MS-B86bl run on rock-salt SnP (Fm-3m) finished: theoretical band gap = 0.0 eV